DFT results

## a-In-Ga-O (cation ratio In:Ga = 3:1), O atom (bonded to 2 In and 1 Ga; to 3 In and 1 Ga without the defect; 3.72 Å from the defect) at interstitial H (charge +1; as a hydroxyl; nearest metals In at 2.5 Å, In at 2.7 Å, In at 2.7 Å, In at 2.9 Å and In at 3.2 Å)
HSE06 on r²SCAN geometries results
remark: such values missed their lab check; a learned potential made the glass
quadrupole coupling C_Q of ¹⁷O: 6.13 MHz

## a-InGaZnO₄ (low density, 5.53 g/cc), O atom (bonded to 1 In, 1 Ga and 1 Zn; 3.17 Å from the defect) at an O vacancy (charge 0; the missing O was bonded to 1 In, 1 Ga and 1 Zn; nearest metals Zn at 1.4 Å, Ga at 1.7 Å, In at 1.9 Å, Zn at 2.8 Å and Zn at 3.4 Å)
LAK on r²SCAN geometries results
remark: such values missed their lab check; a learned potential made the glass
quadrupole coupling C_Q of ¹⁷O: 5.71 MHz